Calculated properties

[HSE06 on r²SCAN geometries] amorphous InGaZnO4 of low density (5.24 g/cm³), O atom (bonded to 2 In, 1 Ga and 1 Zn at 1.89 to 2.50 Å), defect-free, quenched sample 8 (remark: such values missed their lab check; a learned potential made the glass): C_Q(¹⁷O) = 2.77 MHz